With rev-vdW-DF2, we obtain for the surface step Mo(C$_6$H$_6$)(CO)$_3$* + O* → Mo(C$_6$H$_6$)(CO)$_2$* + CO$_2$* on the (110) face of molybdenum a length of the breaking Mo-C bond in the transition state of 3.55 Å, a C-O bond length in the transition state (forming bond) of 1.75 Å, an imaginary frequency of the transition state (magnitude, rigid slab) of 514 cm-1, a net Bader charge of the adsorbate at the transition state of -3.49 e and a zero-point energy correction to the forward activation energy of -0.04 eV.